Computed values

## Ga$_4$Al$_3$In$_3$P$_4$Sb$_6$ (Cm)
GGA-PBEsol results
Ga$_2$Al$_3$P$_2$Sb$_3$–Ga$_2$In$_3$P$_2$Sb$_3$ mixing energy (R3m endmembers as reference): -0.411 meV atom⁻¹